{"formula": "elementary step MoO₂I₂* → MoO₂I* + I* on O-covered Mo(110) with 10.7 preadsorbed O atoms per nm²", "case": "1.12 nm² cell", "xc": "rev-vdW-DF2", "remark": "this method missed its lab check on clean surfaces' barriers; the layer rearranges into a higher form than its reference, and a lower one may exist; it may split as it lands; the layer has a lower arrangement that the search missed; the barrier may be far too high, as the path may not begin at the reactant's lowest pose; no saddle was found on the path", "E_max(proposed path) − E(adsorbed reactant) [eV]": 0.42}
{"formula": "O₂* dissociation to 2 O* on acac/Ru(0001) at 1.9 acac/nm²", "case": "1.59 nm² cell, acac: acetylacetonate", "xc": "rev-vdW-DF2", "remark": "this method missed its lab check on clean surfaces' barriers; an adsorbed state may be short-lived; no saddle, as the path falls straight to the products", "E_max(proposed path) − E(adsorbed reactant) [eV]": 0.21}